DFT results

Task: estimate the r2SCAN+rVV10 result for an AbC AcB-stacked antiparallel heterobilayer of SnS2 on HfS2 (registry given bottom first, anions in caps, strained to a shared lattice constant a) (remark: not checked against measurements).
Answer: interlayer distance between facing atomic planes 3.053 Å, change in electrostatic potential from the bottom vacuum to the top vacuum 13.5 mV, interlayer C-mode frequency (rigid-layer approximation) 17.0 cm^-1, interlayer breathing mode frequency in the rigid-layer approximation 32.1 cm^-1 and sheet density of electrons donated by the lower layer to the upper layer 0.14 ×10¹² cm⁻²

Task: estimate the DFT-LDA result for AbC AcB-stacked antiparallel bilayer ZrSe2 (compressive normal stress of 8 GPa across the layers, letters run bottom to top, capital letters denote anions) (remark: not checked against measurements).
Answer: interlayer distance between facing atomic planes 2.465 Å, change in electrostatic potential from the bottom vacuum to the top vacuum 108.4 mV, interlayer C-mode frequency (rigid-layer approximation) 28.2 cm^-1, interlayer breathing mode frequency in the rigid-layer approximation 69.4 cm^-1 and average electrostatic potential at the top-layer atoms relative to the bottom-layer atoms 76.6 mV

Q: What does r2SCAN+rVV10 give for a two-layer H-MoTe2 slab with parallel orientation and AbA-BcB stacking order (under -2% biaxial strain, stacking listed bottom to top, anions in uppercase) (remark: not checked against measurements)?
A: The interlayer distance between facing atomic planes is 3.619 Å, the change in electrostatic potential from the bottom vacuum to the top vacuum is -41.9 mV, the interlayer C-mode frequency (rigid-layer approximation) is 13.8 cm^-1, the interlayer breathing mode frequency in the rigid-layer approximation is 23.1 cm^-1, the VB1–VB2 splitting at K is 48 meV and the average electrostatic potential at the top-layer atoms relative to the bottom-layer atoms is -39.3 mV.

Task: estimate the r2SCAN+rVV10 result for an AbC-AbC-stacked parallel HfS2 bilayer (anion positions in capital letters, lowest atomic plane first).
Answer: interlayer distance between facing atomic planes 3.025 Å, interlayer C-mode frequency (rigid-layer approximation) 16.3 cm^-1 and interlayer breathing mode frequency in the rigid-layer approximation 31.6 cm^-1

Task: estimate the optB86b-vdW result for the AcBbA BcCaB structure of bilayer α-In2Se3 with octahedral sides out and tetrahedral sides in (compressive normal stress of 0.5 GPa across the layers, letters run bottom to top, capital letters denote anions) (remark: not checked against measurements; a layer's own planes slip at some shifts, so it may keep its form only by symmetry; sensitive to the choice of valence shells).
Answer: interlayer distance between facing atomic planes 2.929 Å

Q: What does DFT-LDA give for a 0°-aligned BN/BN bilayer (bottom layer Ab, top layer Bc) (under -2% biaxial strain, stacking listed bottom to top, anions in uppercase) (remark: not checked against measurements)?
A: The interlayer distance between facing atomic planes is 3.225 Å, the change in electrostatic potential from the bottom vacuum to the top vacuum is 135.6 mV, the interlayer C-mode frequency (rigid-layer approximation) is 36.1 cm^-1, the interlayer breathing mode frequency in the rigid-layer approximation is 81.6 cm^-1 and the average electrostatic potential at the top-layer atoms relative to the bottom-layer atoms is 132.0 mV.

Task: estimate the rev-vdW-DF2 result for AbC AcB-stacked antiparallel bilayer SnS2 (under -2% biaxial strain, stacking listed bottom to top, anions in uppercase) (remark: not checked against measurements; sensitive to the choice of valence shells).
Answer: interlayer distance between facing atomic planes 2.981 Å

Task: estimate the r2SCAN+rVV10 result for AbC AcB-stacked antiparallel bilayer SnSe2 (compressive normal stress of 2 GPa across the layers, letters run bottom to top, capital letters denote anions) (remark: not checked against measurements).
Answer: interlayer distance between facing atomic planes 2.805 Å, change in electrostatic potential from the bottom vacuum to the top vacuum 33.7 mV, interlayer C-mode frequency (rigid-layer approximation) 22.9 cm^-1, interlayer breathing mode frequency in the rigid-layer approximation 37.4 cm^-1, average electrostatic potential at the top-layer atoms relative to the bottom-layer atoms 36.4 mV and sheet density of electrons donated by the lower layer to the upper layer -1.01 ×10¹² cm⁻²

Q: What does r2SCAN+rVV10 give for a bilayer of H-WSTe (S-W-Te from the bottom) on MoSe2 in AbA BaB stacking (sites lettered from the bottom, anions in capitals, strained to a common lattice) (remark: not checked against measurements)?
A: The interlayer distance between facing atomic planes is 3.177 Å, the change in electrostatic potential from the bottom vacuum to the top vacuum is 1443.4 mV, the interlayer C-mode frequency (rigid-layer approximation) is 15.0 cm^-1, the interlayer breathing mode frequency in the rigid-layer approximation is 28.5 cm^-1 and the sheet density of electrons donated by the lower layer to the upper layer is 1.03 ×10¹² cm⁻².

Task: estimate the DFT-LDA result for a rhombohedral-stacked WSe2 bilayer in the AbA BcB configuration (under -1% biaxial strain, stacking listed bottom to top, anions in uppercase) (remark: not checked against measurements).
Answer: interlayer distance between facing atomic planes 3.098 Å, change in electrostatic potential from the bottom vacuum to the top vacuum -61.5 mV, interlayer C-mode frequency (rigid-layer approximation) 16.2 cm^-1, interlayer breathing mode frequency in the rigid-layer approximation 25.2 cm^-1, VB1–VB2 splitting at K 72 meV and average electrostatic potential at the top-layer atoms relative to the bottom-layer atoms -58.2 mV

Q: What does rev-vdW-DF2 give for a stack of two MoSSe monolayers with opposing dipoles (S-Mo-Se/Se-Mo-S) in the AbA BcB arrangement (anion positions in capital letters, lowest atomic plane first) (remark: not checked against measurements; sensitive to the choice of valence shells)?
A: The interlayer distance between facing atomic planes is 3.212 Å.

Q: What does rev-vdW-DF2 give for a bilayer of α-In2Se3-type Ga2S3 (fourfold side down) in AbBcA BaAcB stacking (anion positions in capital letters, lowest atomic plane first) (remark: not checked against measurements; sensitive to the choice of valence shells)?
A: The interlayer distance between facing atomic planes is 3.096 Å.